First-principles data

Compound	Symmetry	Theory	Result
Ba2CeLi2O5	C2/m	HSE06	volume per atom 15.0 Å3/atom
ferroelectric AsCsH2O4 (110) surface	-	r2SCAN+rVV10	VBM depth below vacuum 6.63 eV
Al6Fe5	I4/mmm	r2SCAN	maximum local magnetic moment 2.23 μB; magnetization 0.00 T; absolute spin polarisation at the Fermi level 0.00 %; energy of the lowest non-ferromagnetic order relative to the ferromagnetic state -62 meV per magnetic atom
Al2Hf	I41/amd	the RPA on formation and cohesion (on r2SCAN's orbitals)	RPA cohesive energy 4.70 eV per atom; ACFDT-RPA formation energy -0.44 eV per atom